{"formula": "beta-boron oxide", "case": "compare: structure", "xc": "BEEF-vdW against the same structure relaxed again", "energy in BEEF-vdW above the lower structure in its try's report [meV per atom]": 70}
{"formula": "NiYP2", "sg": "No. 62", "xc": "r2SCAN", "density [g/cm³]": 5.26, "energy above competing phases [meV/atom]": 102, "cohesive energy [eV/atom]": 4.97, "states at Fermi level [per eV per atom]": 0.73}
{"formula": "Rh2Ge3", "sg": "No. 167", "xc": "the RPA on formation and cohesion (on r2SCAN's orbitals)", "cohesive energy by the RPA [eV per atom]": 4.80, "formation energy by the RPA [eV per atom]": -0.22}
{"formula": "dolomite-type SrSnB2O6", "xc": "derived from the RPA on formation and cohesion (on r2SCAN's orbitals)", "formation energy per O atom by the RPA [eV]": -4.46}
{"formula": "RbAg2I3", "sg": "Cmcm", "xc": "DD-r2SCANH with spin-orbit coupling", "excess of the least direct gap over the band gap by DD-r2SCANH [eV]": 0.00}
{"formula": "SnInZr", "sg": "No. 141", "xc": "r2SCAN", "density [g/cm³]": 7.90, "energy above competing phases [meV/atom]": 56, "cohesive energy [eV/atom]": 4.15, "states at Fermi level [per eV per atom]": 0.33}
{"formula": "NaGaS2O8", "sg": "No. 12", "xc": "r2SCAN+rVV10", "bulk modulus [GPa]": 56}
{"formula": "InAuSe2", "sg": "No. 166", "xc": "HSE06", "calculated least direct gap [eV]": 1.00}
{"formula": "NaGeSbTe3", "sg": "No. 156", "xc": "HSE06", "calculated band gap [eV]": 1.1}
{"formula": "Ir3Fe5", "sg": "No. 65", "xc": "r2SCAN", "shear modulus [GPa]": 115, "Young's modulus [GPa]": 296}
{"formula": "V2OF8", "sg": "No. 13", "xc": "r2SCAN+U", "remark": "not an altermagnet", "spin polarisation of a current along its best direction [%]": 0.00, "largest altermagnetic splitting [eV]": 0.00, "mean altermagnetic splitting [eV]": 0.000}
{"formula": "orthorhombic barium orthosilicate", "xc": "diffusion Monte Carlo on cohesion (with LDA's fixed nodes)", "cohesive energy by diffusion Monte Carlo [eV per atom]": 6.16}
{"formula": "Cu2PdTi2 (105)", "sg": "No. 71", "xc": "r2SCAN", "surface energy [J/m2]": 1.9}
{"formula": "Ga3Pd2Pr", "sg": "No. 191", "xc": "PBEsol", "bulk modulus [GPa]": 121}
{"formula": "Ti2VPt5", "sg": "P4/mmm", "xc": "r2SCAN", "density [g/cm³]": 15.43, "energy above competing phases [meV/atom]": 143, "cohesive energy [eV/atom]": 6.07, "states at Fermi level [per eV per atom]": 0.73}
{"formula": "LuZnFeO4", "sg": "C2/m", "xc": "HSE06", "largest atomic moment [μB]": 3.92, "magnetisation [T]": 0.00, "lead of parallel spins over the best other order [meV per magnetic atom]": -93}
{"formula": "double perovskite WFeCa2O6", "xc": "r2SCAN+U", "calculated least direct gap [eV]": 1.87}
{"formula": "Al3BC3", "sg": "No. 194", "xc": "HSE06", "calculated band gap [eV]": 2.6}
{"formula": "Mn4SrO8", "sg": "No. 12", "xc": "r2SCAN+U", "calculated band gap [eV]": 1.2}
{"formula": "Mo2TaTi2", "sg": "No. 166", "xc": "r2SCAN+rVV10", "remark": "the magnetic order is undecided", "net magnetic moment [μB/atom]": 0.0}
{"formula": "MgS", "sg": "F-43m", "xc": "r2SCAN+rVV10", "net magnetic moment [μB/atom]": 0.0}
{"formula": "CoFe3Nb2", "sg": "No. 194", "xc": "r2SCAN", "shear modulus [GPa]": 80, "Young's modulus [GPa]": 206}
{"formula": "Li2(BF4)F", "sg": "I41/amd", "xc": "r2SCAN+rVV10", "density [g/cm³]": 2.55, "energy above competing phases [meV/atom]": 32, "cohesive energy [eV/atom]": 4.92}
{"formula": "Sc4Te3Se", "sg": "No. 65", "xc": "r2SCAN", "density [g/cm³]": 5.49, "energy above competing phases [meV/atom]": 75, "states at Fermi level [per eV per atom]": 0.62}